crystal  system  theory  remark  reaction energy (each species adsorbed separately) [eV]
the reaction O2* → 2 O* on Ru(0001) precovered with 1.9 (Cp) per nm²  1.59 nm² cell  RPBE//rev-vdW-DF2  not checked against measurements; an adsorbed state may be short-lived  -3.28